- Au3Cu2, (001) film, about 13 Å thick ({111} on the underlying tetragonal axes): HSE06 hybrid DFT vacuum work function 4.75 eV
- orthorhombic Ca2NiCuSn4 (0 1 0) (space group No. 38), 8.7 Å thick layer: r²SCAN+rVV10 vacuum work function 3.80 eV
- orthorhombic TiSe (1 1 0) (space group No. 62), 9.0 Å thick layer: DFT-LDA vacuum work function 4.19 eV
- cubic VGe (0 0 1) (space group No. 198), 9.6 Å thick layer: WC vacuum work function 4.04 eV
- MgTiZn2 (space group Fm-3m), (110) surface, 4.5 Å film: mBEEF vacuum work function 3.93 eV
- Zr2In (space group C2/m), (001) surface, 13.8 Å film: HSE06 hybrid DFT vacuum work function 3.56 eV
- tetragonal Pt2Cu (0 0 1) (space group No. 139), 11.2 Å thick layer: LDA+SOC vacuum work function 6.03 eV
- PtBi2 (space group Pnnm), (001) surface, 10.4 Å film: vdW-DF-cx vacuum work function 4.32 eV
- monoclinic Mg2IrZn2 (1 1 0) (space group No. 15), 8.5 Å thick layer: DFT (PBEsol) vacuum work function 3.73 eV
- Mn2Ga5, film, in (100) orientation,, about 9 Å thick, with tin in place of the outermost gallium: r2SCAN meta-GGA (remark: doubtful) vacuum work function 4.14 eV
- Zr6RuIn (space group R-3), (10-10) surface, 7.0 Å film: optB88-vdW vacuum work function 3.90 eV
- LaPdGe2Si (space group I4mm), (100) surface, 11.1 Å film: DFT (PBEsol) vacuum work function 3.98 eV
- orthorhombic BaNiGe (0 0 1) (space group No. 64), 15.4 Å thick layer: r2SCAN meta-GGA vacuum work function 3.82 eV
- rhombohedral Pt3Ag2 (10-11) (space group No. 166), 4.8 Å thick layer: r²SCAN+SOC vacuum work function 5.16 eV
- tetragonal Sc2Cu2In (1 0 0) (space group No. 127), 10.7 Å thick layer: HSE06 hybrid DFT vacuum work function 3.52 eV
- TiMn2Ga3, (100) film, about 8 Å thick ({110} on the underlying tetragonal axes): DFT (PBEsol) (remark: doubtful) vacuum work function 4.37 eV
- SrScPt2Ga2 (space group P-3m1), (10-10) surface, 11.4 Å film: N12 vacuum work function 3.80 eV
- rhombohedral Zn6InGa8 (0001) (space group No. 148), 9.4 Å thick layer: HSE06 hybrid DFT vacuum work function 4.06 eV
- ScRu2Bi, film, in (110) orientation,, about 9 Å thick, with copper in place of the outermost ruthenium: HSE06 hybrid DFT vacuum work function 4.04 eV
- monoclinic WSb2S (1 1 0) (space group No. 12), 9.4 Å thick layer: r2SCAN meta-GGA vacuum work function 4.48 eV
- monoclinic Sc2VC2 (0 1 0) (space group No. 15), 19.3 Å thick layer: HSE06 hybrid DFT vacuum work function 3.09 eV
- Pt3GeBi5, film, in (10-10) orientation,, ca. 11 Å thick, in the ordered crystal's own setting, outermost Bi sites occupied by Sb: r2SCAN meta-GGA vacuum work function 4.72 eV
- Ti3Mo2Pt (space group P4/mmm), (110) surface, 8.9 Å film: BEEF-vdW vacuum work function 4.51 eV
- KNa2Sb, film, in (110) orientation,, thickness: approx. 8 Å: N12 vacuum work function 3.02 eV
- orthorhombic PtAu5 (0 1 0) (space group No. 65), 11.9 Å thick layer: HSE06 hybrid DFT (remark: doubtful: the k-mesh, or the interpolation on it, may be too coarse) vacuum work function 5.18 eV
- tetragonal PdAg2 (0 0 1) (space group No. 139), 17.8 Å thick layer: HSE06 hybrid DFT vacuum work function 4.22 eV
- hexagonal LaPdIn (10-10) (space group No. 189), 13.1 Å thick layer: r²SCAN+SOC vacuum work function 2.75 eV
- trigonal Co2NiSi3 (11-20) (space group No. 164), 7.8 Å thick layer: HSE06 hybrid DFT vacuum work function 4.98 eV
- hexagonal ScCr6Ge6 (10-11) (space group No. 191), 7.6 Å thick layer: r2SCAN meta-GGA (remark: doubtful: the cells may be in different spin or electronic states, so their differences needn't come from the stated change) vacuum work function 4.57 eV
- monoclinic MgHf2S4 (0 0 1) (space group No. 12), 11.0 Å thick layer: HSE06 hybrid DFT vacuum work function 4.77 eV
- HfMo2Ga2, film, in (100) orientation,, ca. 10 Å thick, in the ordered crystal's own setting, outermost Ga sites occupied by Al: r2SCAN meta-GGA vacuum work function 4.31 eV
- tetragonal MgSc2Ge2 (1 0 1) (space group No. 127), 12.0 Å thick layer: HSE06 hybrid DFT vacuum work function 3.53 eV